{"formula": "the gas-phase protolysis TaBr5 + CH3OH → Ta(CH3O)Br4 + HBr", "xc": "transition-state theory with Eckart tunneling on PBE0-D3(BJ)//ωB97X-D3(BJ)", "remark": "the same calculation in ωB97M-V missed its lab check on rates; overstated, as the saddle lies below the reactants", "base-10 logarithm of the limiting high-pressure rate constant k∞ in cm³ molecule⁻¹ s⁻¹ at 100 °C": -13.3, "base-10 logarithm of the limiting high-pressure rate constant k∞ in cm³ molecule⁻¹ s⁻¹ at 200 °C": -13.4, "base-10 logarithm of the limiting high-pressure rate constant k∞ in cm³ molecule⁻¹ s⁻¹ at 300 °C": -13.5, "base-10 logarithm of the limiting high-pressure rate constant k∞ in cm³ molecule⁻¹ s⁻¹ at 400 °C": -13.5}
{"formula": "gas-phase reaction Ru(EtCp)(dmpd) + Si(NH2)4 → Ru(NHSi(NH2)3)(dmpd) + EtCpH", "case": "second reactant: a molecular model of an amino group; surface modeled: silicon nitride; EtCpH: 1-ethylcyclopentadiene, dmpd: 2,4-dimethylpentadienyl", "xc": "transition-state theory with Eckart tunneling on PW6B95-D3(BJ)//ωB97X-D3(BJ)", "remark": "not checked against measurements; another of the model's groups binds in the highest saddle, which may lie too low", "base-10 logarithm of the limiting high-pressure rate constant k∞ in cm³ molecule⁻¹ s⁻¹ at 100 °C": -38.9, "base-10 logarithm of the limiting high-pressure rate constant k∞ in cm³ molecule⁻¹ s⁻¹ at 200 °C": -34.1, "base-10 logarithm of the limiting high-pressure rate constant k∞ in cm³ molecule⁻¹ s⁻¹ at 300 °C": -31.0, "base-10 logarithm of the limiting high-pressure rate constant k∞ in cm³ molecule⁻¹ s⁻¹ at 400 °C": -28.8}
{"formula": "gas-phase addition reaction of MoOCl3 with BH3 giving MoH(BH2O)Cl3", "xc": "transition-state theory with Eckart tunneling on PW6B95-D3(BJ)//ωB97X-D3(BJ)", "remark": "not checked against measurements; part of the path wasn't followed, so the barrier may be higher; overstated, as the saddle lies below the reactants; may be far slower at low pressure", "base-10 logarithm of the limiting high-pressure rate constant k∞ in cm³ molecule⁻¹ s⁻¹ at 100 °C": -11.0, "base-10 logarithm of the limiting high-pressure rate constant k∞ in cm³ molecule⁻¹ s⁻¹ at 200 °C": -11.6, "base-10 logarithm of the limiting high-pressure rate constant k∞ in cm³ molecule⁻¹ s⁻¹ at 300 °C": -11.9, "base-10 logarithm of the limiting high-pressure rate constant k∞ in cm³ molecule⁻¹ s⁻¹ at 400 °C": -12.1}
{"formula": "reaction of WF6 with HI to form WF5I and HF in the gas phase", "xc": "transition-state theory with Eckart tunneling on CCSD(T)//ωB97X-D3(BJ)", "remark": "the same calculation in ωB97M-V missed its lab check on rates; part of the path wasn't followed, so the barrier may be higher; its basis overbinds saddles with such heavy atoms, so the barrier is probably too low", "base-10 logarithm of the limiting high-pressure rate constant k∞ in cm³ molecule⁻¹ s⁻¹ at 100 °C": -30.4, "base-10 logarithm of the limiting high-pressure rate constant k∞ in cm³ molecule⁻¹ s⁻¹ at 200 °C": -26.6, "base-10 logarithm of the limiting high-pressure rate constant k∞ in cm³ molecule⁻¹ s⁻¹ at 300 °C": -24.2, "base-10 logarithm of the limiting high-pressure rate constant k∞ in cm³ molecule⁻¹ s⁻¹ at 400 °C": -22.4}
{"formula": "the gas-phase silylation Al(CH3)2Cl + Si2H6 → Al(SiH3)(CH3)Cl + SiH3CH3", "xc": "transition-state theory with Eckart tunneling on PW6B95-D3(BJ)//ωB97X-D3(BJ)", "remark": "not checked against measurements", "base-10 logarithm of the limiting high-pressure rate constant k∞ in cm³ molecule⁻¹ s⁻¹ at 100 °C": -33.3, "base-10 logarithm of the limiting high-pressure rate constant k∞ in cm³ molecule⁻¹ s⁻¹ at 200 °C": -29.5, "base-10 logarithm of the limiting high-pressure rate constant k∞ in cm³ molecule⁻¹ s⁻¹ at 300 °C": -26.9, "base-10 logarithm of the limiting high-pressure rate constant k∞ in cm³ molecule⁻¹ s⁻¹ at 400 °C": -25.1}
{"formula": "gas-phase reaction Si(CH3)3(N(CH3)2) + HOSiH2OSiH2OH → Si(CH3)3(OSiH2OSiH2OH) + HN(CH3)2", "case": "second reactant: a molecular model of a pair of neighbouring silanols; surface modeled: silica", "xc": "transition-state theory with Eckart tunneling on PW6B95-D3(BJ)//ωB97X-D3(BJ)", "remark": "not checked against measurements; a proton relay through the neighboring OH wasn't searched, and can be far lower; part of the path wasn't followed, so the barrier may be higher", "base-10 logarithm of the limiting high-pressure rate constant k∞ in cm³ molecule⁻¹ s⁻¹ at 100 °C": -21.2, "base-10 logarithm of the limiting high-pressure rate constant k∞ in cm³ molecule⁻¹ s⁻¹ at 200 °C": -20.4, "base-10 logarithm of the limiting high-pressure rate constant k∞ in cm³ molecule⁻¹ s⁻¹ at 300 °C": -19.9, "base-10 logarithm of the limiting high-pressure rate constant k∞ in cm³ molecule⁻¹ s⁻¹ at 400 °C": -19.6}
{"formula": "homogeneous gas-phase ligand metathesis TaBr5 + SiH3N(CH3)2 → Ta(N(CH3)2)Br4 + SiH3Br", "xc": "transition-state theory with Eckart tunneling on PBE0-D3(BJ)//ωB97X-D3(BJ)", "remark": "not checked against measurements", "base-10 logarithm of the limiting high-pressure rate constant k∞ in cm³ molecule⁻¹ s⁻¹ at 100 °C": -19.6, "base-10 logarithm of the limiting high-pressure rate constant k∞ in cm³ molecule⁻¹ s⁻¹ at 200 °C": -19.0, "base-10 logarithm of the limiting high-pressure rate constant k∞ in cm³ molecule⁻¹ s⁻¹ at 300 °C": -18.5, "base-10 logarithm of the limiting high-pressure rate constant k∞ in cm³ molecule⁻¹ s⁻¹ at 400 °C": -18.1}
{"formula": "gas-phase silylation Ir(EtCp)(cod) + SiH4 → Ir(SiH3)(cod) + EtCpH", "case": "EtCpH: 1-ethylcyclopentadiene, cod: 1,5-cyclooctadiene", "xc": "transition-state theory with Eckart tunneling on PW6B95-D3(BJ)//ωB97X-D3(BJ)", "remark": "not checked against measurements", "base-10 logarithm of the limiting high-pressure rate constant k∞ in cm³ molecule⁻¹ s⁻¹ at 100 °C": -34.2, "base-10 logarithm of the limiting high-pressure rate constant k∞ in cm³ molecule⁻¹ s⁻¹ at 200 °C": -28.6, "base-10 logarithm of the limiting high-pressure rate constant k∞ in cm³ molecule⁻¹ s⁻¹ at 300 °C": -25.9, "base-10 logarithm of the limiting high-pressure rate constant k∞ in cm³ molecule⁻¹ s⁻¹ at 400 °C": -24.0}
{"formula": "gas-phase protolysis Ni(CH2CHCH2)Cp + CH3OH → Ni(CH3O)Cp + CH3CHCH2", "xc": "transition-state theory with Eckart tunneling on PBE0-D3(BJ)//ωB97X-D3(BJ)", "remark": "the same calculation in ωB97M-V missed its lab check on rates; needs a change of spin, so may be far slower", "log10 k_HPL (triplet pathway, T = 100 °C, k in cm³/molecule/s)": -19.5, "log10 k_HPL (triplet pathway, T = 200 °C, k in cm³/molecule/s)": -18.2, "log10 k_HPL (triplet pathway, T = 300 °C, k in cm³/molecule/s)": -17.3, "log10 k_HPL (triplet pathway, T = 400 °C, k in cm³/molecule/s)": -16.7}
{"formula": "gas-phase abstraction reaction of InCl3 with CH3 to give InCl2 and CH3Cl", "xc": "transition-state theory with Eckart tunneling on PBE0-D3(BJ)//ωB97X-D3(BJ)", "base-10 logarithm of the limiting high-pressure rate constant k∞ in cm³ molecule⁻¹ s⁻¹ at 100 °C": -17.0, "base-10 logarithm of the limiting high-pressure rate constant k∞ in cm³ molecule⁻¹ s⁻¹ at 200 °C": -15.8, "base-10 logarithm of the limiting high-pressure rate constant k∞ in cm³ molecule⁻¹ s⁻¹ at 300 °C": -15.1, "base-10 logarithm of the limiting high-pressure rate constant k∞ in cm³ molecule⁻¹ s⁻¹ at 400 °C": -14.6}
{"formula": "gas-phase silylation reaction TaF5 + SiHCl3 → Ta(SiCl3)F4 + HF", "xc": "transition-state theory with Eckart tunneling on ωB97M-V//ωB97X-D3(BJ)", "remark": "not checked against measurements", "base-10 logarithm of the limiting high-pressure rate constant k∞ in cm³ molecule⁻¹ s⁻¹ at 100 °C": -39.9, "base-10 logarithm of the limiting high-pressure rate constant k∞ in cm³ molecule⁻¹ s⁻¹ at 200 °C": -34.6, "base-10 logarithm of the limiting high-pressure rate constant k∞ in cm³ molecule⁻¹ s⁻¹ at 300 °C": -31.1, "base-10 logarithm of the limiting high-pressure rate constant k∞ in cm³ molecule⁻¹ s⁻¹ at 400 °C": -28.7}
{"formula": "the gas-phase reaction MoO2Br2 + Si(OH)2(OSiH3)2 → MoO2(OSi(OH)(OSiH3)2)Br + HBr", "case": "second reactant: a molecular model of a geminal silanol; surface modeled: silica", "xc": "transition-state theory with Eckart tunneling on ωB97M-V//ωB97X-D3(BJ)", "remark": "not checked against measurements; another of the model's groups binds in the highest saddle, which may lie too low", "base-10 logarithm of the limiting high-pressure rate constant k∞ in cm³ molecule⁻¹ s⁻¹ at 100 °C": -21.9, "base-10 logarithm of the limiting high-pressure rate constant k∞ in cm³ molecule⁻¹ s⁻¹ at 200 °C": -20.9, "base-10 logarithm of the limiting high-pressure rate constant k∞ in cm³ molecule⁻¹ s⁻¹ at 300 °C": -20.2, "base-10 logarithm of the limiting high-pressure rate constant k∞ in cm³ molecule⁻¹ s⁻¹ at 400 °C": -19.7}
{"formula": "gas-phase ligand exchange between SiCl4 and AlH(CH3)2 to form SiHCl3 and Al(CH3)2Cl", "xc": "transition-state theory with Eckart tunneling on CCSD(T)//ωB97X-D3(BJ)", "remark": "not checked against measurements; overstated, as the saddle lies below the reactants", "base-10 logarithm of the limiting high-pressure rate constant k∞ in cm³ molecule⁻¹ s⁻¹ at 100 °C": -15.7, "base-10 logarithm of the limiting high-pressure rate constant k∞ in cm³ molecule⁻¹ s⁻¹ at 200 °C": -15.5, "base-10 logarithm of the limiting high-pressure rate constant k∞ in cm³ molecule⁻¹ s⁻¹ at 300 °C": -15.4, "base-10 logarithm of the limiting high-pressure rate constant k∞ in cm³ molecule⁻¹ s⁻¹ at 400 °C": -15.3}
{"formula": "gas-phase reaction Al(CH3CH(CH3)O)(CH3)2 + SiH(OSiH3)3 → Al(Si(OSiH3)3)(CH3)2 + CH3CH(CH3)OH", "case": "second reactant: a molecular model of a hydride; surface modeled: silica", "xc": "transition-state theory with Eckart tunneling on PBE0-D3(BJ)//ωB97X-D3(BJ)", "remark": "not checked against measurements; another of the model's groups binds in the highest saddle, which may lie too low", "base-10 logarithm of the limiting high-pressure rate constant k∞ in cm³ molecule⁻¹ s⁻¹ at 100 °C": -31.4, "base-10 logarithm of the limiting high-pressure rate constant k∞ in cm³ molecule⁻¹ s⁻¹ at 200 °C": -28.2, "base-10 logarithm of the limiting high-pressure rate constant k∞ in cm³ molecule⁻¹ s⁻¹ at 300 °C": -26.1, "base-10 logarithm of the limiting high-pressure rate constant k∞ in cm³ molecule⁻¹ s⁻¹ at 400 °C": -24.6}
{"formula": "gas-phase ligand exchange between Ni(CH2CHCH2)2 and SiH2Cl2 to form Ni(CH2CHCH2)Cl and SiH2ClCH2CHCH2", "xc": "transition-state theory with Eckart tunneling on r2SCAN-D4//ωB97X-D3(BJ)", "remark": "not checked against measurements", "base-10 logarithm of the limiting high-pressure rate constant k∞ in cm³ molecule⁻¹ s⁻¹ at 100 °C": -22.7, "base-10 logarithm of the limiting high-pressure rate constant k∞ in cm³ molecule⁻¹ s⁻¹ at 200 °C": -21.1, "base-10 logarithm of the limiting high-pressure rate constant k∞ in cm³ molecule⁻¹ s⁻¹ at 300 °C": -20.1, "base-10 logarithm of the limiting high-pressure rate constant k∞ in cm³ molecule⁻¹ s⁻¹ at 400 °C": -19.3}
{"formula": "the gas-phase oxygen transfer Rh(acac)(CO) + N2O → RhO(acac)(CO) + N2", "case": "acac: acetylacetonate", "xc": "transition-state theory with Eckart tunneling on PBE0-D3(BJ)//ωB97X-D3(BJ)", "remark": "the same calculation in ωB97M-V missed its lab check on rates; spin-contaminated; needs a change of spin, so may be far slower", "log₁₀ k∞ at 100 °C (singlet PES, k∞ in cm³ molec⁻¹ s⁻¹)": -20.4, "log₁₀ k∞ at 200 °C (singlet PES, k∞ in cm³ molec⁻¹ s⁻¹)": -19.0, "log₁₀ k∞ at 300 °C (singlet PES, k∞ in cm³ molec⁻¹ s⁻¹)": -18.0, "log₁₀ k∞ at 400 °C (singlet PES, k∞ in cm³ molec⁻¹ s⁻¹)": -17.3}
{"formula": "formation of IrHCl2(CO)3 from IrCl(CO)3 and HCl by gas-phase oxidative addition", "xc": "transition-state theory with Eckart tunneling on r2SCAN-D4//ωB97X-D3(BJ)", "remark": "the same calculation in ωB97M-V missed its lab check on rates; may be far slower at low pressure", "base-10 logarithm of the limiting high-pressure rate constant k∞ in cm³ molecule⁻¹ s⁻¹ at 100 °C": -22.7, "base-10 logarithm of the limiting high-pressure rate constant k∞ in cm³ molecule⁻¹ s⁻¹ at 200 °C": -20.7, "base-10 logarithm of the limiting high-pressure rate constant k∞ in cm³ molecule⁻¹ s⁻¹ at 300 °C": -19.4, "base-10 logarithm of the limiting high-pressure rate constant k∞ in cm³ molecule⁻¹ s⁻¹ at 400 °C": -18.4}
{"formula": "the gas-phase protolysis SiCl4 + HN(CH3)2 → SiCl3N(CH3)2 + HCl", "xc": "transition-state theory with Eckart tunneling on PBE0-D3(BJ)//ωB97X-D3(BJ)", "remark": "the same calculation in ωB97M-V missed its lab check on rates", "base-10 logarithm of the limiting high-pressure rate constant k∞ in cm³ molecule⁻¹ s⁻¹ at 100 °C": -18.9, "base-10 logarithm of the limiting high-pressure rate constant k∞ in cm³ molecule⁻¹ s⁻¹ at 200 °C": -18.0, "base-10 logarithm of the limiting high-pressure rate constant k∞ in cm³ molecule⁻¹ s⁻¹ at 300 °C": -17.4, "base-10 logarithm of the limiting high-pressure rate constant k∞ in cm³ molecule⁻¹ s⁻¹ at 400 °C": -16.9}
{"formula": "protolysis reaction TiCl4(g) + (CH3)3CNH2(g) → Ti((CH3)3CNH)Cl3(g) + HCl(g)", "xc": "transition-state theory with Eckart tunneling on PBE0-D3(BJ)//ωB97X-D3(BJ)", "remark": "the same calculation in ωB97M-V missed its lab check on rates", "base-10 logarithm of the limiting high-pressure rate constant k∞ in cm³ molecule⁻¹ s⁻¹ at 100 °C": -20.9, "base-10 logarithm of the limiting high-pressure rate constant k∞ in cm³ molecule⁻¹ s⁻¹ at 200 °C": -19.6, "base-10 logarithm of the limiting high-pressure rate constant k∞ in cm³ molecule⁻¹ s⁻¹ at 300 °C": -18.7, "base-10 logarithm of the limiting high-pressure rate constant k∞ in cm³ molecule⁻¹ s⁻¹ at 400 °C": -18.1}
{"formula": "the gas-phase silylation SiH3Cl + SiH4 → Si2H6 + HCl", "xc": "transition-state theory with Eckart tunneling on PW6B95-D3(BJ)//ωB97X-D3(BJ)", "remark": "not checked against measurements", "base-10 logarithm of the limiting high-pressure rate constant k∞ in cm³ molecule⁻¹ s⁻¹ at 100 °C": -44.9, "base-10 logarithm of the limiting high-pressure rate constant k∞ in cm³ molecule⁻¹ s⁻¹ at 200 °C": -38.0, "base-10 logarithm of the limiting high-pressure rate constant k∞ in cm³ molecule⁻¹ s⁻¹ at 300 °C": -33.4, "base-10 logarithm of the limiting high-pressure rate constant k∞ in cm³ molecule⁻¹ s⁻¹ at 400 °C": -30.1}
{"formula": "gas-phase protolysis IrCp(CO)2 + HCl → IrCl(CO)2 + CpH", "xc": "transition-state theory with Eckart tunneling on PW6B95-D3(BJ)//ωB97X-D3(BJ)", "remark": "the same calculation in ωB97M-V missed its lab check on rates; a lower saddle may exist", "base-10 logarithm of the limiting high-pressure rate constant k∞ in cm³ molecule⁻¹ s⁻¹ at 100 °C": -31.6, "base-10 logarithm of the limiting high-pressure rate constant k∞ in cm³ molecule⁻¹ s⁻¹ at 200 °C": -27.8, "base-10 logarithm of the limiting high-pressure rate constant k∞ in cm³ molecule⁻¹ s⁻¹ at 300 °C": -25.3, "base-10 logarithm of the limiting high-pressure rate constant k∞ in cm³ molecule⁻¹ s⁻¹ at 400 °C": -23.5}
{"formula": "gas-phase reaction HfCp2Cl2 + SiH(OSiH3)3 → Hf(Si(OSiH3)3)Cp2Cl + HCl", "case": "second reactant: a molecular model of a hydride; surface modeled: silica", "xc": "transition-state theory with Eckart tunneling on PBE0-D3(BJ)//ωB97X-D3(BJ)", "remark": "not checked against measurements", "base-10 logarithm of the limiting high-pressure rate constant k∞ in cm³ molecule⁻¹ s⁻¹ at 100 °C": -41.8, "base-10 logarithm of the limiting high-pressure rate constant k∞ in cm³ molecule⁻¹ s⁻¹ at 200 °C": -36.5, "base-10 logarithm of the limiting high-pressure rate constant k∞ in cm³ molecule⁻¹ s⁻¹ at 300 °C": -33.0, "base-10 logarithm of the limiting high-pressure rate constant k∞ in cm³ molecule⁻¹ s⁻¹ at 400 °C": -30.5}
{"formula": "gas-phase silylation reaction AlH(CH3)2 + SiHCl3 → Al(SiCl3)(CH3)2 + H2", "xc": "transition-state theory with Eckart tunneling on PW6B95-D3(BJ)//ωB97X-D3(BJ)", "remark": "not checked against measurements", "base-10 logarithm of the limiting high-pressure rate constant k∞ in cm³ molecule⁻¹ s⁻¹ at 100 °C": -26.3, "base-10 logarithm of the limiting high-pressure rate constant k∞ in cm³ molecule⁻¹ s⁻¹ at 200 °C": -23.9, "base-10 logarithm of the limiting high-pressure rate constant k∞ in cm³ molecule⁻¹ s⁻¹ at 300 °C": -22.3, "base-10 logarithm of the limiting high-pressure rate constant k∞ in cm³ molecule⁻¹ s⁻¹ at 400 °C": -21.2}
{"formula": "gas-phase ligand exchange between Hf(CH3O)4 and AlH3 to form HfH(CH3O)3 and AlH2(CH3O)", "xc": "transition-state theory with Eckart tunneling on PW6B95-D3(BJ)//ωB97X-D3(BJ)", "remark": "not checked against measurements; in ωB97M-V at 300 °C it's limited by the products' separation, so only an upper bound; overstated, as the saddle lies below the reactants; the pair may be trapped as a complex", "base-10 logarithm of the limiting high-pressure rate constant k∞ in cm³ molecule⁻¹ s⁻¹ at 100 °C": -11.3, "base-10 logarithm of the limiting high-pressure rate constant k∞ in cm³ molecule⁻¹ s⁻¹ at 200 °C": -10.4, "base-10 logarithm of the limiting high-pressure rate constant k∞ in cm³ molecule⁻¹ s⁻¹ at 300 °C": -9.9, "base-10 logarithm of the limiting high-pressure rate constant k∞ in cm³ molecule⁻¹ s⁻¹ at 400 °C": -9.6}
{"formula": "the gas-phase addition WO2Cl2 + H2O → WO(OH)2Cl2", "xc": "transition-state theory with Eckart tunneling on r2SCAN-D4//ωB97X-D3(BJ)", "remark": "not checked against measurements; may be far slower at low pressure", "base-10 logarithm of the limiting high-pressure rate constant k∞ in cm³ molecule⁻¹ s⁻¹ at 100 °C": -18.1, "base-10 logarithm of the limiting high-pressure rate constant k∞ in cm³ molecule⁻¹ s⁻¹ at 200 °C": -17.2, "base-10 logarithm of the limiting high-pressure rate constant k∞ in cm³ molecule⁻¹ s⁻¹ at 300 °C": -16.6, "base-10 logarithm of the limiting high-pressure rate constant k∞ in cm³ molecule⁻¹ s⁻¹ at 400 °C": -16.2}
{"formula": "gas-phase reaction Si(CH3)3(OCH3) + SiH(NH2)3 → SiH(CH3)3 + Si(NH2)3(OCH3)", "case": "second reactant: a molecular model of a hydride on nitride; surface modeled: silicon nitride", "xc": "transition-state theory with Eckart tunneling on PBE0-D3(BJ)//ωB97X-D3(BJ)", "remark": "not checked against measurements", "base-10 logarithm of the limiting high-pressure rate constant k∞ in cm³ molecule⁻¹ s⁻¹ at 100 °C": -30.7, "base-10 logarithm of the limiting high-pressure rate constant k∞ in cm³ molecule⁻¹ s⁻¹ at 200 °C": -27.7, "base-10 logarithm of the limiting high-pressure rate constant k∞ in cm³ molecule⁻¹ s⁻¹ at 300 °C": -25.7, "base-10 logarithm of the limiting high-pressure rate constant k∞ in cm³ molecule⁻¹ s⁻¹ at 400 °C": -24.3}
{"formula": "the gas-phase addition MoO2I2 + CH3OH → MoO(CH3O)(OH)I2", "xc": "transition-state theory with Eckart tunneling on ωB97M-V//ωB97X-D3(BJ)", "remark": "not checked against measurements; may be far slower at low pressure", "base-10 logarithm of the limiting high-pressure rate constant k∞ in cm³ molecule⁻¹ s⁻¹ at 100 °C": -24.3, "base-10 logarithm of the limiting high-pressure rate constant k∞ in cm³ molecule⁻¹ s⁻¹ at 200 °C": -22.4, "base-10 logarithm of the limiting high-pressure rate constant k∞ in cm³ molecule⁻¹ s⁻¹ at 300 °C": -21.0, "base-10 logarithm of the limiting high-pressure rate constant k∞ in cm³ molecule⁻¹ s⁻¹ at 400 °C": -20.0}
{"formula": "gas-phase reaction MoOCl4 + HOSiH2OSiH2OH → Mo(OSiH2OSiH2OH)(OH)Cl4", "case": "second reactant: a molecular model of a pair of neighbouring silanols; surface modeled: silica", "xc": "transition-state theory with Eckart tunneling on PW6B95-D3(BJ)//ωB97X-D3(BJ) (ωB97X-V for some structures)", "remark": "not checked against measurements; a proton relay through the neighboring OH wasn't searched, and can be far lower", "base-10 logarithm of the limiting high-pressure rate constant k∞ in cm³ molecule⁻¹ s⁻¹ at 100 °C": -27.5, "base-10 logarithm of the limiting high-pressure rate constant k∞ in cm³ molecule⁻¹ s⁻¹ at 200 °C": -25.1, "base-10 logarithm of the limiting high-pressure rate constant k∞ in cm³ molecule⁻¹ s⁻¹ at 300 °C": -23.5, "base-10 logarithm of the limiting high-pressure rate constant k∞ in cm³ molecule⁻¹ s⁻¹ at 400 °C": -22.4}
{"formula": "the gas-phase protolysis BCl3 + CH3OH → BCl2OCH3 + HCl", "xc": "transition-state theory with Eckart tunneling on PBE0-D3(BJ)//ωB97X-D3(BJ)", "remark": "the same calculation in ωB97M-V missed its lab check on rates", "base-10 logarithm of the limiting high-pressure rate constant k∞ in cm³ molecule⁻¹ s⁻¹ at 100 °C": -16.2, "base-10 logarithm of the limiting high-pressure rate constant k∞ in cm³ molecule⁻¹ s⁻¹ at 200 °C": -15.7, "base-10 logarithm of the limiting high-pressure rate constant k∞ in cm³ molecule⁻¹ s⁻¹ at 300 °C": -15.4, "base-10 logarithm of the limiting high-pressure rate constant k∞ in cm³ molecule⁻¹ s⁻¹ at 400 °C": -15.1}
{"formula": "the gas-phase protolysis CoCp(CO)2 + HCOOH → Co(HCOO)(CO)2 + CpH", "xc": "transition-state theory with Eckart tunneling on r2SCAN-D4//ωB97X-D3(BJ)", "remark": "the same calculation in ωB97M-V missed its lab check on rates; needs a change of spin, so may be far slower", "log10 k_HPL (triplet pathway, T = 100 °C, k in cm³/molecule/s)": -25.6, "log10 k_HPL (triplet pathway, T = 200 °C, k in cm³/molecule/s)": -23.0, "log10 k_HPL (triplet pathway, T = 300 °C, k in cm³/molecule/s)": -21.3, "log10 k_HPL (triplet pathway, T = 400 °C, k in cm³/molecule/s)": -20.1}
{"formula": "gas-phase reaction Si(CH3)3(N(CH3)2) + cyclo[OSiH2OSiH2] → Si(CH3)3(OSiH2OSiH2N(CH3)2)", "case": "second reactant: a molecular model of a siloxane ring of two Si; surface modeled: silica", "xc": "transition-state theory with Eckart tunneling on PW6B95-D3(BJ)//ωB97X-D3(BJ)", "remark": "not checked against measurements; overstated, as the saddle lies below the reactants", "base-10 logarithm of the limiting high-pressure rate constant k∞ in cm³ molecule⁻¹ s⁻¹ at 100 °C": -17.4, "base-10 logarithm of the limiting high-pressure rate constant k∞ in cm³ molecule⁻¹ s⁻¹ at 200 °C": -17.2, "base-10 logarithm of the limiting high-pressure rate constant k∞ in cm³ molecule⁻¹ s⁻¹ at 300 °C": -17.0, "base-10 logarithm of the limiting high-pressure rate constant k∞ in cm³ molecule⁻¹ s⁻¹ at 400 °C": -16.8}
{"formula": "gas-phase protolysis Pt(acac)2 + HI → Pt(acac)I + Hacac", "case": "Hacac: acetylacetone (enol), acac: acetylacetonate", "xc": "transition-state theory with Eckart tunneling on ωB97M-V//ωB97X-D3(BJ)", "remark": "this method missed its lab check on rates", "base-10 logarithm of the limiting high-pressure rate constant k∞ in cm³ molecule⁻¹ s⁻¹ at 100 °C": -26.2, "base-10 logarithm of the limiting high-pressure rate constant k∞ in cm³ molecule⁻¹ s⁻¹ at 200 °C": -23.4, "base-10 logarithm of the limiting high-pressure rate constant k∞ in cm³ molecule⁻¹ s⁻¹ at 300 °C": -21.6, "base-10 logarithm of the limiting high-pressure rate constant k∞ in cm³ molecule⁻¹ s⁻¹ at 400 °C": -20.4}